With PBEsol, we obtain for Li2CuN (P3m1) (+1.5% uniaxial strain along [11-20]) a mean strain normal to the load axis of -0.322 %.